Task: estimate the rev-vdW-DF2 result for the band of the symmetric Mo-N stretch of NH bonded to three Mo (one mode per cell) at the reacting site after the step NH2* → NH* + H* (earlier: NH2 is adsorbed alone) on clean Mo(110) surface (1.1 nm² per periodic cell) (remark: the product may have lower forms).
Answer: average bond length for the stretching mode 2.104 Å

Task: estimate the DD-r2SCAN result for the Os_Ti defect in rutile (TiO2) (overall spin moment 3 μB when the defect charge is +1, 2 μB when it is 0) (remark: depends on the cell's size; the host also self-traps holes; such values missed their lab check).
Answer: vertical emission energy for radiative hole capture at charge state 0 1.48 eV and vertical photoionization energy for hole emission from charge state +1 3.20 eV

Q: What does (RPA+rSE)@PBEsol//r2SCAN+rVV10 give for the reaction 1/2 H2(g) → H(surface) on initially bare GaN(10-10), after adsorbing 8.1 H per nm² (0.99 nm² cell) (remark: not checked against measurements)?
A: The mean reaction energy between zero coverage and this coverage is -0.86 eV.

Task: estimate the harmonic transition-state theory on r2SCAN+rVV10//rev-vdW-DF2 result for the dissociation step Mo(NH3)(CO)6(ad) → Mo(CO)6(ad) + NH3(ad) on β-Mo2N(001) with mixed Mo/N termination (remark: the same calculation in rev-vdW-DF2 missed its lab check on barriers; the program warned about an electronic state; only an estimate, as no saddle converged).
Answer: log₁₀(k_−1/s⁻¹), reverse step, per site with θ = 1 for each reacting adsorbate, T = 300 °C -9.7

Q: What does r2SCAN give for an O atom (bonded to 3 In and 1 Ga at 1.97 to 2.26 Å) in non-crystalline In-Ga oxide of metal composition In:Ga = 3:1 (quenched sample no. 5, free of defects) (remark: such values missed their lab check; a learned potential made the glass)?
A: The ¹⁷O quadrupole coupling constant (C_Q) is 1.83 MHz and the asymmetry parameter of the nuclear quadrupole interaction is 0.76.

Task: estimate the transition-state theory on r2SCAN+rVV10 result for the reaction Zr-O + H2S → Zr-SH + H-O of one molecule with one Zr-O bond in a-ZrO2 (scission of one 1.96 Å bond chosen for its low-energy product, with 6 O around the attacked zirconium and 2 Zr subtending 146° at the leaving oxygen) (remark: not checked against measurements; a learned potential made the glass; other bonds change too; no tunnelling or back reaction).
Answer: pre-exponential factor including the ZPE term at 25 °C (log10 of the value in s⁻¹) 14.8, pre-exponential factor including the ZPE term at 400 °C (log10 of the value in s⁻¹) 13.9 and pre-exponential factor including the ZPE term at 900 °C (log10 of the value in s⁻¹) 13.7

Task: estimate the PBEsol on HSE06 geometries result for Ir on Zn's site in wurtzite ZnO (P63mc) (charge +2, spin 1/2, about Cs symmetry, nucleus: O with 1 Ir at 1.92 Å and 3 Zn at 2.03 to 2.11 Å, 1.92 Å from the atom with the most spin) (remark: sensitive to the k-mesh).
Answer: ¹⁷O isotropic hyperfine coupling constant -6.04 MHz, anisotropic part b of the ¹⁷O hyperfine interaction (A∥ = a_iso + 2b) -11.9 MHz, eQV_zz/h at the ¹⁷O nucleus 5.44 MHz and net spin within the atom's Voronoi cell 0.069 electrons

Task: estimate the HSE06 result for the Lu_Hf defect in o-HfO2 (Pca2_1) (charge 0, spin 1/2, about C1 symmetry, nucleus: O with 3 Hf at 2.05 to 2.15 Å, 2.72 Å from the atom with the most spin) (remark: a lower, rearranged state exists; the defect's images may have set the spin's place; the electron may be partly the host's own).
Answer: ¹⁷O isotropic hyperfine coupling constant -4.83 MHz, anisotropic part b of the ¹⁷O hyperfine interaction (A∥ = a_iso + 2b) -5.83 MHz, eQV_zz/h at the ¹⁷O nucleus 1.15 MHz, nuclear quadrupole coupling asymmetry η 0.63, net spin within the atom's Voronoi cell 0.032 electrons and l = 0 projected spin population in the atom's PAW sphere 0.001 electrons

Q: What does G0W0@ωB97X-D3(BJ)//ωB97X-D3(BJ) give for gaseous LaH(tBu)2 (name: bis(tert-butyl)hydridolanthanum) (remark: not checked against measurements)?
A: The negative of the energy of occupied level 13 relative to vacuum, counted from the highest, degenerate levels grouped is 25.0 eV and the negative of the energy of occupied level 14 relative to vacuum, counted from the highest, degenerate levels grouped is 25.5 eV.

Task: estimate the DD-r2SCAN result for Mg_Ga-Fe_Ga in monoclinic Ga2O3 (minimum-energy configuration at every charge state) (remark: the supercell may bias an open shell's anisotropy; not checked against measurements).
Answer: lowest principal value of the force dipole tensor at defect charge q = 0 (positive when it dilates the crystal) -0.3 eV, second-largest principal component of the elastic dipole tensor for charge state 0 (positive if the defect expands the lattice) 1.7 eV and largest principal value of the elastic dipole tensor in charge state 0 (positive for lattice expansion) 4.6 eV

Task: estimate the G0W0@r2SCAN + r2SCAN relaxation energies result for the Nb_Mg defect in ordered Mg0.5Zn0.5O (Pmc2_1) (chemically ordered alloy) (remark: less sure for a partly filled d or f shell; an unsure finite-size correction; the host's gap may be too narrow; a doubtful quasiparticle; not converged with the cell's size; not checked against measurements).
Answer: (+3/+2) charge transition level above the VBM 3.17 eV

Task: estimate the LAK on r2SCAN geometries result for an O atom (bonded to 4 In; 2.98 Å from the defect) at an O vacancy holding one H (charge +1; as H on metal; the missing O was bonded to 4 In; nearest metals In at 2.3 Å, In at 2.4 Å, In at 2.5 Å, In at 2.6 Å and In at 3.5 Å) in amorphous In2O3 (remark: such values missed their lab check; a learned potential made the glass).
Answer: ¹⁷O quadrupole coupling constant (C_Q) -2.68 MHz

Task: estimate the HSE06 on r2SCAN geometries result for a Zn atom (bonded to 4 O at 1.93 to 2.02 Å) in amorphous mixed oxide of indium, gallium and zinc in the atomic proportions 2:3:1 (quenched sample no. 5, free of defects) (remark: such values missed their lab check; a learned potential made the glass).
Answer: zinc-67 quadrupolar coupling C_Q -11.3 MHz

Task: estimate the harmonic transition-state theory on RPBE//rev-vdW-DF2 result for the formation of 2 O* from surface-bound O2 on the (211) facet of Ir with 1.6 Cp rings per nm² already adsorbed (slab cell with a surface area of 1.82 nm²) (remark: any barrier to entering the layer is left out).
Answer: log₁₀ of the reaction probability per gas-surface collision at 300 °C, without blocking by the layer 0.0

Q: What does ωB97M-V//r2SCAN+rVV10 give for the etch reaction 1/2 Al2O3(s) + 3 HCl(g) + DME(g) → AlCl3(DME)(g) + 1.5 H2O(g) (DME = 1,2-dimethoxyethane) of Al2O3 bulk (R-3c) (remark: only r2SCAN+rVV10 has a lab check's verdict)?
A: The overall reaction energy per removed atom is 0.11 eV.

Q: What does HISS give for V_O in a-In-Nb-O (In:Nb = 5:1) (remark: a learned potential made the glass; not checked against measurements; only 5 of 12 sites gave a value; in r2SCAN it would probably ionise first at most sites; a larger cell would probably lower r2SCAN's barrier at most sites)?
A: The σ(Em,min) over sites, single vacancy hop, q = 0 is 0.34 eV.

Task: estimate the PBE0-D3(BJ) on r2SCAN+rVV10 geometries result for the reaction Si-C + H2 → Si-H + H-C of one molecule with one Si-C bond in amorphous SiCN:H with a hydrogen content of 21 at.% (simulation cell Si46N32C26H28) (single typical site: bond length 1.91 Å, Si under attack with 2 N and 2 C neighbors, departing C with 1 H and 3 Si neighbors and angles to the bond of 97°, 112° and 127°) (remark: barely checked against measurements; the glass is a bond-switching model; other bonds change too; this glass's gap and easiest reactions may be those of defects; probably about 0.2 eV too low, to judge by coupled cluster on molecules).
Answer: reaction barrier measured from the free molecule and the empty glass 2.60 eV and ΔE‡ relative to the molecule's lowest minimum beside the bond 2.73 eV

Q: What does HSE06 on r2SCAN geometries give for a Zn atom (bonded to 4 O and 1 H; to 4 O without the defect; 1.81 Å from the defect) at interstitial H (charge -1; as H on metal; nearest metals Zn at 1.6 Å, Zn at 1.8 Å, Zn at 2.2 Å, Zn at 3.3 Å and Zn at 3.3 Å) in non-crystalline In-Zn oxide of metal composition In:Zn = 1:5 (remark: such values missed their lab check; a learned potential made the glass; usually not the lowest form at this charge; includes a lasting rearrangement of the glass)?
A: The zinc-67 quadrupolar coupling C_Q is 19.7 MHz.

Q: What does rev-vdW-DF2 give for SiH2Cl* on Si-terminated tetragonal WSi2(112) with Br* preadsorbed at 6.4 nm⁻² (slab cell with a surface area of 1.24 nm²) (remark: this method missed its lab check on clean surfaces; the surface itself rearranges; the layer rearranges into a higher form than its reference, and a lower one may exist; the layer has a lower arrangement that the search missed)?
A: The formation energy relative to SiH4(g), HCl(g) and H2(g) is -0.96 eV and the E_ads − E_ads(clean surface), positive if weaker is 0.74 eV.

Q: What does DLPNO-CCSD(T)/CBS//B3LYP-D4 plus ωB97M-V/SMD solvation with no outer waters give for the aqueous complex-formation reaction Sn(H3SiO4)(H2O)4⁺ + H3SiO4⁻ = Sn(H3SiO4)2(H2O)2⁰ + 2 H2O (ligand, in any protonation state: silicate) (remark: the same calculation in ωB97M-V/SMD missed its lab check; the method's mean absolute error on like measurements is 9.5 log units)?
A: The log10 K_assoc at T = 25 °C is 16.7.

Q: What does LDA give for tetragonal (P42/nmc) ZrO2 with Eu on 12.5% of the cation sites and compensating vacancies on 3.12% of the O sites (stress-free, one quasi-random Zr28Eu4O62 cell) (remark: the same calculation in r2SCAN+rVV10 missed its lab check; a more distorted form of the stress-free polar phase is lower)?
A: The energy relative to the polar o-phase (Pca2_1) is -72.7 meV per formula unit.

Q: What does PBEsol ΔSCF on r2SCAN+rVV10 geometries give for a surface Co atom (bonded to 7 Si, and to Hf of the adsorbate; 0.5 Å below the adsorbate-free surface's top heavy atom) beside intact adsorbed HfI4 on adsorbate-free CoSi2(111) cut to expose an intact Si-Co-Si sandwich layer (surface coverage 0.91 nm⁻²) (remark: its lab check passed, but had no case like this; its calibration, in a metal, may not carry over; at best metastable, as a reacted form is lower)?
A: The EB(Co 2p3/2) (EF = 0, calibrated to one experimental line) is 778.77 eV.

Q: What does r2SCAN give for an O atom (bonded to 1 Ga and 2 Zn; 3.88 Å from the defect) at interstitial H (charge +1; as a hydroxyl; nearest metals Zn at 2.4 Å, Zn at 2.4 Å, Zn at 2.5 Å, Zn at 2.5 Å and Zn at 2.7 Å) in amorphous Ga-Zn oxide (Ga:Zn = 1:5) (remark: such values missed their lab check; a learned potential made the glass)?
A: The ¹⁷O quadrupole coupling constant (C_Q) is 5.78 MHz and the asymmetry parameter of the nuclear quadrupole interaction is 0.25.

Task: estimate the rev-vdW-DF2 result for solid Fe(C20H28) (C20H28 has SMILES CC(C)(C)C([c-]1cccc1)C([c-]1cccc1)C(C)(C)C) (molecular crystal, orthorhombic, Pbca, Z = 8).
Answer: mean bond length ⟨d(Fe–C)⟩ 2.025 Å, shortest H···H contact between neighboring molecules 2.13 Å, intermolecular d_min(C···H) 2.75 Å, shortest C···C contact between neighboring molecules 3.52 Å and intermolecular d_min(Fe···C) 4.09 Å